First-principles data

[r2SCAN + SOC] Ag₂InBSe₄ in I4̄, No. 82 (remark: The undoped crystal's own electrons and holes change the coefficient by 10 μV/K or more up to 10¹⁸ per cm³ at 900 K, and the second set's often at heavier doping and lower temperature too. Those values hang on the gap, and on giving electrons and holes the same relaxation time. r2SCAN usually makes a gap too narrow. HSE06 gives these bands a gap of 1.51 eV): intrinsic S at 600 K = -576 μV/K, intrinsic S at 900 K = -379 μV/K
[r2SCAN + SOC] Dy2B4C in Immm (remark: The undoped crystal's own electrons and holes change the coefficient by 10 μV/K or more up to 10²¹ per cm³ at 300 K, up to 10²¹ at 600 K and up to 10²¹ at 900 K, and the second set's often at heavier doping and lower temperature too. Those values, of which some even have their sign reversed, hang on the overlap, and on giving electrons and holes the same relaxation time. r2SCAN can close a real gap): intrinsic S at room temperature = -4 μV/K, intrinsic S at 600 K = -7 μV/K, intrinsic S at 900 K = -9 μV/K